CuDyBaTe₃ (space group Cmcm)
functional: r²SCAN+rVV10
remark: 4f moments left out
net magnetic moment: 0.00 μB per atom

Nb₄O₅ (space group P4₂/nmc)
functional: r2SCAN
net magnetic moment: 0.00 μB per atom

niobium monosulfide (space group P-6m2)
functional: PBEsol
net magnetic moment: 0.00 μB per atom

Ag₄SeO₄Te (space group P2₁3)
functional: r2SCAN
net magnetic moment: 0.00 μB per atom

AsPO5 (space group P212121)
functional: r²SCAN+rVV10
net magnetic moment: 0.00 μB per atom

BCAO (space group R-3)
functional: r²SCAN+U
remark: the magnetic order is undecided
net magnetic moment: 0.46 μB per atom

samarium scandate (space group Pnma)
functional: HSE06
remark: 4f moments left out
net magnetic moment: 0.00 μB per atom

Al₂SiTe (space group Pna2₁)
functional: r2SCAN
net magnetic moment: 0.00 μB per atom